Formula	Space group	Case	Functional	Remark	Result
tungsten monocarbide	P-6m2	(01-12) facet, WC-type structure, 16.1 Å slab relaxed in a 1×1 surface cell, cleaved between planes 0.41 Å apart, C-terminated on one side and W-terminated on the other, on the C-terminated face, for the C atom 2.03 Å below the topmost atom	r2SCAN meta-GGA	r2SCAN probably overstates the clean faces' magnetism	out-of-plane displacement Δz from the bulk site (positive outward) -0.25 angstrom; in-plane shift Δr∥ from the bulk lattice site 0.07 angstrom; net Bader charge -1.29 e; nearest C–W separation 1.895 angstrom; atomic magnetic moment 0.01 μ_B
BAs	F-43m	(110) surface, 18.6 Å slab, relaxed in the 1×1 cell, cut between atomic planes 1.69 Å apart, with B and As outermost on both sides, for the B atom 0.54 Å below the outermost atom	r2SCAN meta-GGA	-	out-of-plane displacement Δz from the bulk site (positive outward) -0.37 angstrom; in-plane shift Δr∥ from the bulk lattice site 0.29 angstrom; net Bader charge 0.15 e; nearest B–As separation 2 angstrom
titanium monocarbide	Fm-3m	(2 1 1) facet, C-terminated side of a relaxed 15.9 Å, 1×1 slab whose other side ends in Ti, cut splitting one plane between the faces, C at 1.31 Å depth below the outermost atom	r2SCAN meta-GGA	may depend on the slab's thickness; r2SCAN probably overstates the clean faces' magnetism; the clean faces are a reconstruction, which may need heat to form	out-of-plane displacement Δz from the bulk site (positive outward) 0.14 angstrom; in-plane shift Δr∥ from the bulk lattice site 0.15 angstrom; net Bader charge -1.74 e; nearest C–Ti separation 2.035 angstrom; atomic magnetic moment 0.00 μ_B
cobalt disilicide	Fm-3m	(2 1 0) facet, 15.4 Å fluorite-type slab, relaxed in 1×1, terminated by Co on one side and Si on the other after cleaving between planes 0.59 Å apart, Si-side surface, Si at 1.02 Å below the outermost atom	r2SCAN meta-GGA	r2SCAN probably overstates the clean faces' magnetism	out-of-plane displacement Δz from the bulk site (positive outward) 0.05 angstrom; in-plane shift Δr∥ from the bulk lattice site 0.05 angstrom; net Bader charge 0.30 e; nearest Si–Co separation 2.317 angstrom
titanium mononitride	Fm-3m	open step along [11-2] on the Ti-terminated (111) surface, one-layer unreconstructed step of the (243) vicinal (terraces 8.9 Å), PBEsol second-ranked edge termination at midway chemical potentials, lowest-coordinated Ti has 2 neighbours, stoichiometric, for the 2-fold Ti atom, 2.53 Å neighbour cutoff	DFT (PBEsol)	-	outward displacement from the bulk position normal to the vicinal surface -0.19 angstrom; mean bond strain with respect to the bulk crystal -7.2 %; mean energy of the filled d states (EF set to zero) -2.16 eV
WSi2	I4/mmm	(111) surface, C11b structure, 16.3 Å slab, relaxed in the 1×1 cell, cut between atomic planes 0.37 Å apart, with Si outermost on both sides, for the outermost Si atom	r2SCAN meta-GGA	-	out-of-plane displacement Δz from the bulk site (positive outward) 0.20 angstrom; in-plane shift Δr∥ from the bulk lattice site 0.38 angstrom; net Bader charge -0.16 e; nearest-neighbor Si-Si distance 2.336 angstrom
iridium dioxide	P42/mnm	(1 1 0) facet, rutile structure, 15.9 Å thick slab, O-terminated on both sides, relaxed in a (1×1) surface cell, cleaved between atomic planes 0.74 Å apart, O atom 2.40 Å below the topmost atom	r2SCAN meta-GGA	may be of another magnetic state	out-of-plane displacement Δz from the bulk site (positive outward) 0.01 angstrom; in-plane shift Δr∥ from the bulk lattice site 0.00 angstrom; net Bader charge -0.92 e; nearest O–Ir separation 1.957 angstrom
TiAl3	I4/mmm	(101) surface, D022 structure, 17.4 Å slab, relaxed in the 1×1 cell, cut between atomic planes 0.87 Å apart, with Al outermost on both sides, on one of the slab's two faces, for the Ti atom 1.56 Å below the outermost atom	r2SCAN meta-GGA	r2SCAN probably overstates the clean faces' magnetism	out-of-plane displacement Δz from the bulk site (positive outward) 0.04 angstrom; in-plane shift Δr∥ from the bulk lattice site 0.01 angstrom; net Bader charge 0.87 e; nearest Ti–Al separation 2.723 angstrom; atomic magnetic moment 0.01 μ_B
ruthenium metal	P63/mmc	densely packed steps that alternate between A and B on the (0001) facet, one-layer steps of two kinds in turn on the unreconstructed vicinal (01-14), 4.7 Å terraces, for the Ru atom having 10 neighbours within 3.15 Å	DFT (PBEsol)	-	outward displacement from the bulk position normal to the vicinal surface 0.00 angstrom; mean bond strain with respect to the bulk crystal -0.9 %; mean energy of the filled d states (EF set to zero) -3.02 eV
zirconium disilicide	Cmcm	(1 0 0) facet, C49, c < a < b, 16.6 Å slab, 1×1 in-plane cell, relaxed, split within one atomic plane, 1 Zr plus 1 Si per cell outermost on one side and 1 Zr plus 3 Si on the other, side with 1 Zr plus 3 Si per cell outermost, Zr lying 1.45 Å under the outermost atom	r2SCAN meta-GGA	r2SCAN probably overstates the clean faces' magnetism	out-of-plane displacement Δz from the bulk site (positive outward) -1.18 angstrom; in-plane shift Δr∥ from the bulk lattice site 1.91 angstrom; net Bader charge 1.36 e; nearest Zr–Si separation 2.711 angstrom; atomic magnetic moment 0.00 μ_B